First-principles data

formula & symmetry & method & remark & Cd$_{2}$ZnTe$_{3}$–Hg$_{2}$ZnTe$_{3}$ mixing energy (Cc endmembers as reference) [meV per atom] \\
\hline
CdHgZnTe$_{3}$ (cadmium mercury zinc telluride) & P1, No. 1 & DFT (PBEsol) & - & 1.574 \\
Cd$_{3}$HgZn$_{2}$Te$_{6}$ (cadmium mercury zinc telluride) & P1, No. 1 & PBE+D3 & doubtful: it includes the strain energy of another functional's geometry & 1.074 \\